Computed values

We ran BSE on r2SCAN on (NO)(AsF6) (P1) and found that its linear dichroism of the O K edge is 15.54 Mb and its depth of the O K edge's first peak under the conduction band by the Bethe-Salpeter equation is 8.0 eV.
When Cu2SiC2O2F6 (P-3) is calculated with BSE on r2SCAN, the linear dichroism of the O K edge is 10.76 Mb and the depth of the O K edge's first peak under the conduction band by the Bethe-Salpeter equation is 7.0 eV.
When (NOF2)(BF4) (P1) is calculated with BSE on r2SCAN, the linear dichroism of the O K edge is 15.16 Mb and the depth of the O K edge's first peak under the conduction band by the Bethe-Salpeter equation is 7.2 eV.
When BaY2(O2)F6 (C2/m) is calculated with BSE on r2SCAN, the linear dichroism of the O K edge is 17.32 Mb and the depth of the O K edge's first peak under the conduction band by the Bethe-Salpeter equation is 5.1 eV.
When Lu3Ga5O12 (Ia-3d) is calculated with BSE on r2SCAN, the linear dichroism of the O K edge is 0.00 Mb and the depth of the O K edge's first peak under the conduction band by the Bethe-Salpeter equation is -0.9 eV.
We ran BSE on r2SCAN on NOF3 (R3m) and found that its linear dichroism of the O K edge is 7.12 Mb and its depth of the O K edge's first peak under the conduction band by the Bethe-Salpeter equation is 5.3 eV.
When Si2OS3 (P-31m) is calculated with BSE on r2SCAN, the linear dichroism of the O K edge is 2.32 Mb and the depth of the O K edge's first peak under the conduction band by the Bethe-Salpeter equation is -0.2 eV.